Simulation summary

When Zn2SiGeN4 (Pc) is calculated with LDA, the excess enthalpy over a mechanical mixture of Pna21 ZnGeN₂ and Pna21 ZnSiN₂ is 2.023 meV per atom.